HSE06 hybrid DFT run on BaSiV2O8 (P-3m1) finished: theoretical minimum direct band gap = 4.467 eV
B3PW91 run on alpha-Y2Si2O7 (#2), -0.5% uniaxial strain along [001] finished: theoretical minimum direct band gap = 6.988 eV
HSE06 hybrid DFT run on β-TeO3, +2.25% shear strain between [1-100] and [11-20] finished: theoretical minimum direct band gap = 2.999 eV, energy relative to the unstrained structure = 2.407 meV/atom, shear component of the stress tensor = 2.970 GPa
GW (G0W0@PBEsol) run on Ag6Si2O7 (#13), +3% uniaxial strain along [010], other dimensions held finished: theoretical minimum direct band gap = 1.397 eV, 50th-percentile optical transition energy = 6.884 eV
evGW0@r2SCAN run on In2Ga3Al3P8 (#156) finished: theoretical minimum direct band gap = 2.167 eV
PBEsol+D3(BJ) run on SrIn2O4 (#139) finished: theoretical minimum direct band gap = 0.841 eV; vs measured: SrIn2O4 (tunnel structure, Pnma): band gap 3.6 eV
QSGW run on Na2PtO3 (C2/m) finished: theoretical minimum direct band gap = 4.453 eV
SCAN+rVV10 run on Li6TaBiO8 (Fmm2), -1% uniaxial strain along [010] finished: theoretical minimum direct band gap = 2.731 eV